Calculated properties

| Formula | Space group | Case | Theory | Remark | Result |
|---|---|---|---|---|---|
| aluminum nitride | - | complex formed by a N-site vacancy and a Si substitutional on Al, charge -1, spin 1/2, about Cs symmetry, nucleus: Si with 3 N at 1.83 to 1.87 Å, part of the defect, 2.78 Å from the atom with the most spin | HSE06 hybrid DFT | the isotropic part lacks core polarization | ²⁹Si isotropic hyperfine coupling constant 19.2 MHz; axial spin-dipolar term b of the ²⁹Si A-tensor (A∥ = a_iso + 2b) -3.16 MHz |
| an N dangling bond (backed by two Si and one Ga) with O in place of the N near the interface of Si3N4 on the polar faces of Al0.25Ga0.75N | - | 1.4 Å into the amorphous Si3N4 from interface 1, the metal face, (0001), of Al0.25Ga0.75N against Si3N4 | r2SCAN meta-GGA | one site in one model; one charge is only metastable; the glass itself may hold the carrier; the defect moves or rebonds away from this site; its depth differs with its charge; the same calculation in HSE06 missed its lab check | thermodynamic charge transition level ε(0/-2) referenced to the Al0.25Ga0.75N valence band maximum 3.23 eV |
| otherwise H-covered diamond(001)-2×1 | - | reaction H(g) + CH3* → CH4(g) (abstraction by a radical) at a surface C atom, next to an H-covered C atom, in-plane cell area 1.01 nm² | transition-state theory on rev-vdW-DF2//r2SCAN+rVV10 | r2SCAN+rVV10 missed its lab check on barriers | log10(rate/s⁻¹) per free site from the gas at 1 Torr, 700 °C 0.0; log10(rate/s⁻¹) per free site from the gas at 1 Torr, 900 °C 1.0; log10(rate/s⁻¹) per free site from the gas at 1 Torr, 1100 °C 1.7 |
| antipolar orthorhombic (Pbca) Hf0.5Zr0.5O2 with La on 12.5% of the cation sites and compensating vacancies on 3.12% of the O sites | - | clamped to the polar phase's (111) plane at 0% biaxial strain, in its own lowest orientation, one quasi-random Hf14Zr14La4O62 cell | r2SCAN+rVV10 | not checked against measurements | film energy relative to the polar orthorhombic phase (Pca2_1) film -1.5 meV per formula unit |
| 3C-SiC | F-43m | Y on C's site, charge +3, Y relaxed off the site | HSE06 (partly with r2SCAN force constants) + T-matrix | not checked against measurements; the defect's scattering is probably a little low; a charged defect's resonance can depend on the cell's size; from a small supercell, whose images affect the defect strongly | lowest frequency of resonant phonon scattering, identified from phase shifts, sharp or broad 2.4 THz |
| N-terminated ε-TaN(10-11) surface with one N atom 4.8 Å below it replaced by Mg | - | - | RPBE on rescaled rev-vdW-DF2 geometries | the same calculation in rev-vdW-DF2 missed its lab check on pure metals; metastable, as a structure with a displaced host atom lies over 1 eV lower | E_sub(Mg_N), references solid Mg and gaseous NH3 − 3/2 H2 9.29 eV |
| cubic scandium oxide | - | complex formed by a Zr substitutional on Sc and a N substitutional on O, C1 geometry, q = 0 | HSE06 at r2SCAN's lattice | - | N-Zr bond distance at the defect site 2.016 Å |
| Cu(hfac)(cod)* → Cu(cyclo[CCH2CH2CHCHCH2CH2CH])(hfac)* + H* on θ-CuAl2(001), Al-terminated, + 1.6 CH3CH(CH2)CH3/nm² | - | 1.83 nm² cell, cod: 1,5-cyclooctadiene, hfac: hexafluoroacetylacetonate | harmonic transition-state theory on optB88-vdW//rev-vdW-DF2 | the same calculation in rev-vdW-DF2 missed its lab check on clean surfaces' barriers; the surface itself rearranges; an adsorbed state may be short-lived; it may split as it lands; the layer has a lower arrangement that the search missed; the barrier may be too high, as the path starts above the reactants' lowest state; the barrier may be too low, as DFT didn't follow the whole path; may be too fast, as any rise to the separated fragments isn't counted | log10(kf/s⁻¹) at 200 °C 2.9; log10(kf/s⁻¹) at 300 °C 4.6; log10(kf/s⁻¹) at 400 °C 5.8 |
| reaction Ru(CH3)Cp(CO)2(g) + 23/4 NH3(g) → Ru(s) + 23/4 HCN(g) + 2 CO(g) + 37/4 H2(g) + 1/4 CH4(g) | - | - | ωB97M-V with measured sublimation enthalpies | this method missed its lab check | ΔH_rxn(298 K) 10.52 eV |
| fluorinated monoclinic HfO2(-111), with 18.3 F per nm² | - | reaction Hf(hfac)4* → Hf vacancy + Hf(hfac)4(g) at a top Hf atom (originally bonded to 6 F; already out on the surface, 6.3 Å from its lattice site), in a rebuilt form of the surface, 1.31 nm² cell | RPBE//r2SCAN+rVV10 | not checked against measurements; crowded by its periodic images; the surface has many rebuilt forms, and lower ones may exist; the surface is metastable, as it has a lower form | etch product desorption energy -2.40 eV |
| amorphous GeSe | - | reaction Ge-Ge + NH3 → Ge-NH2 + H-Ge of one molecule with one Ge-Ge bond, at one 2.47 Å bond picked as typical, with the attacked Ge bonded to 2 Se and 2 Ge, and the leaving Ge to 2 Se and 2 Ge at angles of 91°, 102° and 151° to the bond | PBE0-D3(BJ) on r2SCAN+rVV10 geometries | a learned potential made the glass | computed Eg(Γ) before the molecule arrives 1.97 eV; computed supercell band gap at Γ with the unreacted molecule nearby 1.91 eV; computed band gap Eg at Γ for the transition structure 1.86 eV; computed band gap Eg of the simulation cell (Γ point, product) 1.93 eV |
| a-In–Ga–Zn–O with cation ratio In:Ga:Zn = 1:2:1 | - | O atom (neighbours Ga at 1.82 Å (which has 4 O), Zn at 1.95 Å (3 O), Ga at 2.07 Å (6 O); 2.59 Å from the defect) at interstitial H (charge -1; as H on metal; nearest metals Ga at 1.6 Å, Zn at 2.2 Å, Zn at 2.6 Å, Ga at 3.1 Å and Ga at 3.2 Å) | HSE06 ΔSCF on r2SCAN geometries | not checked against measurements; a learned potential made the glass; usually not the lowest form at this charge; includes a lasting rearrangement of the glass; without the cell's charged background, about 0.2 eV higher per unit of positive charge | O 1s XPS binding energy shift vs. the mean over O atoms in the defect-free film -0.50 eV |
| indium gallium oxide (amorphous, 3 In per 1 Ga) | - | In atom (bonded to 5 O; to 6 O without the defect; 2.52 Å from the defect) at an O vacancy with one H 2.6 Å away (charge -1; as H on metal; the missing O was bonded to 3 In; the metals nearest to the vacant site are In at 1.6 Å, In at 2.2 Å, In at 2.5 Å, In at 2.8 Å and Ga at 3.0 Å) | HSE06 on r2SCAN geometries | such values missed their lab check, which had only other elements; a learned potential made the glass; it may ionize in a larger cell; metals trap two of the electrons, and in HSE06 such forms are almost never as stable as charge +1 | ¹¹⁵In quadrupole coupling C_Q (eQV_zz/h) 252 MHz |
| hydroxylated α-cristobalite SiO2(101) (single silanols, 4.9 OH/nm²) | - | band of the C-C stretch of CH bonded to two C and Ru (the lower in wavenumber of 2 such; one mode per cell) at the reacting site after the step O-H* + RuCpEt(CO)2 → O-Ru(C5H5)(CO)2* + C2H6, lateral cell size 1.6 nm² | r2SCAN+rVV10 | such values missed their lab check in r2SCAN+rVV10; the product may have lower forms | ν̃_harm 1130 cm⁻¹; harmonic band position after H → D exchange 1070 cm⁻¹ |
| missing O atom with N added, near the boundary of amorphous Al2O3 on amorphous InGaZnO4 | - | d_int = 6.4 Å (in a-InGaZnO4, from interface #1) | r2SCAN meta-GGA | one site in one model; a metastable level in HSE06; the glass itself may hold the carrier; the passivant doesn't stay bonded at the defect; includes a wider rearrangement of the stack; an unsure charge correction; its depth differs with its charge; the same calculation in HSE06 missed its lab check | (+5/+4) charge transition level above the a-InGaZnO4 VBM 1.13 eV |
| SiOC(CF3)(CHC(CF3)(O))* → hfac* + Si* on the Ir(100) surface | - | hfac: hexafluoroacetylacetonate | harmonic transition-state theory on r2SCAN+rVV10//rev-vdW-DF2 | the same calculation in rev-vdW-DF2 missed its lab check on barriers | log10(kf/s⁻¹) at 200 °C 8.0; log10(kf/s⁻¹) at 300 °C 8.8; log10(kf/s⁻¹) at 400 °C 9.5; log10 of the reverse rate constant in s⁻¹ at 300 °C, per site at unit coverages 3.3 |